DFT results

## amorphous InGaZnO4 generated with a cooling rate of 3 K/ps, O atom (bonded to 2 In and 1 Ga at 1.88 to 2.19 Å), defect-free quenched configuration #7
HSE06 on r2SCAN geometries results
remark: such values missed their lab check; a learned potential made the glass; the sign means little, as η is near 1
¹⁷O quadrupolar coupling constant C_Q: -5.52 MHz